Computed values

## Hf2Mo in P4/mmm
DFT (PBEsol) results
ρ × λ parallel to the c axis: 15.95 10⁻¹⁶ Ω m²

## CaZr2Pd2 in I4/mmm
r2SCAN meta-GGA results
ρ × λ parallel to the c axis: 22.47 10⁻¹⁶ Ω m²

## rhombohedral La2Rh3Au in R-3m, keeping the La2Rh3Ni lattice
r2SCAN meta-GGA results
ρ × λ parallel to the c axis: 13.91 10⁻¹⁶ Ω m²

## tetragonal BaPtGaSn2 in I4mm
r2SCAN meta-GGA results
ρ × λ parallel to the c axis: 20.48 10⁻¹⁶ Ω m²

## tetragonal Cd2ScGe in P4/mmm, keeping the Mg2ScGe lattice
DFT (PBEsol) results
ρ × λ parallel to the c axis: 16.20 10⁻¹⁶ Ω m²

## SrIn4 in I4/mmm, on the lattice of KIn4
DFT (PBEsol) results
ρ × λ parallel to the c axis: 33.38 10⁻¹⁶ Ω m²

## ZnAl in R-3m
BEEF-vdW results
ρ × λ parallel to the c axis: 6.108 10⁻¹⁶ Ω m²

## tetragonal CaTiPd2 in P4/mmm
r2SCAN meta-GGA results
ρ × λ parallel to the c axis: 18.56 10⁻¹⁶ Ω m²

## hexagonal SrPdCd4 in P-6m2, keeping the SrPdAg4 lattice
r2SCAN meta-GGA results
ρ × λ parallel to the c axis: 8.881 10⁻¹⁶ Ω m²

## Zr4RhGe in I422
DFT (PBEsol) results
ρ × λ parallel to the c axis: 11.31 10⁻¹⁶ Ω m²
isotropic Poisson ratio (VRH): 0.376
aggregate compressional wave velocity V_P: 4.862 km s⁻¹
polycrystalline shear wave velocity: 2.168 km s⁻¹
elastic Debye temperature θ_D: 272.0 K

## rutile iridium dioxide
r2SCAN meta-GGA results
ρ × λ parallel to the c axis: 16.05 10⁻¹⁶ Ω m²

## hexagonal ZrNiSb in P6_3mc
r2SCAN meta-GGA results
ρ × λ parallel to the c axis: 11.21 10⁻¹⁶ Ω m²

## tetragonal SrNiAlGe2 in I4mm
r2SCAN meta-GGA results
ρ × λ parallel to the c axis: 15.56 10⁻¹⁶ Ω m²

## hexagonal Ti2Se in P6_3/mmc
DFT (PBEsol) results
ρ × λ parallel to the c axis: 72.58 10⁻¹⁶ Ω m²

## TaSn2 in I4/mcm
DFT (PBEsol) results
ρ × λ parallel to the c axis: 9.378 10⁻¹⁶ Ω m²

## tetragonal TaAu3Zn2 in P4/mmm
DFT (PBEsol) results
ρ × λ parallel to the c axis: 17.17 10⁻¹⁶ Ω m²

## tetragonal PdNiSn in P4/nmm
DFT (PBEsol) results
ρ × λ parallel to the c axis: 29.51 10⁻¹⁶ Ω m²

## tetragonal CaZrIr in P4/nmm
r2SCAN meta-GGA results
ρ × λ parallel to the c axis: 40.96 10⁻¹⁶ Ω m²

## tetragonal YCuNiP2 in I-4m2
DFT (PBEsol) results
ρ × λ parallel to the c axis: 6.813 10⁻¹⁶ Ω m²

## YPd2B2C in I4/mmm
DFT (PBEsol) results
ρ × λ parallel to the c axis: 9.738 10⁻¹⁶ Ω m²

## hexagonal Y2S in P6_3mc
r2SCAN meta-GGA results
ρ × λ parallel to the c axis: 23.79 10⁻¹⁶ Ω m²

## tetragonal RuRh2Al3 in P4/mmm
r2SCAN meta-GGA results
ρ × λ parallel to the c axis: 19.29 10⁻¹⁶ Ω m²

## tetragonal Hf2Cu in P4/mmm
DFT (PBEsol) results
ρ × λ parallel to the c axis: 17.45 10⁻¹⁶ Ω m²

## rhombohedral Au2In3Sb in R3m
r2SCAN meta-GGA results
ρ × λ parallel to the c axis: 14.10 10⁻¹⁶ Ω m²

## hexagonal Au2Cu3In in P-6m2, keeping the Au2Ag3In lattice
r2SCAN meta-GGA results
remark: doubtful: a control may not isolate what it is meant to, or may not be quite as described
ρ × λ parallel to the c axis: 15.27 10⁻¹⁶ Ω m²

## tetragonal LaRuCoAs2 in I-4m2, keeping the SrRuCoAs2 lattice
DFT (PBEsol) results
ρ × λ parallel to the c axis: 12.79 10⁻¹⁶ Ω m²

## tetragonal SrAgSi3 in I4mm
DFT (PBEsol) results
ρ × λ parallel to the c axis: 52.04 10⁻¹⁶ Ω m²

## hexagonal Ru5Pt in P-62m
r2SCAN meta-GGA results
ρ × λ parallel to the c axis: 5.816 10⁻¹⁶ Ω m²

## Hf4RhCd in P4/mmm, on the lattice of Hf4RhIn
DFT (PBEsol) results
ρ × λ parallel to the c axis: 35.59 10⁻¹⁶ Ω m²

## HfZrVN2 in R3m, on the lattice of HfZrNbN2
DFT (PBEsol) results
ρ × λ parallel to the c axis: 8.995 10⁻¹⁶ Ω m²

## tetragonal CaAl3Zn in I4mm, keeping the CaMg3Zn lattice
r2SCAN meta-GGA results
ρ × λ parallel to the c axis: 52.90 10⁻¹⁶ Ω m²

## AlB2-type yttrium diboride
r2SCAN meta-GGA results
ρ × λ parallel to the c axis: 15.06 10⁻¹⁶ Ω m²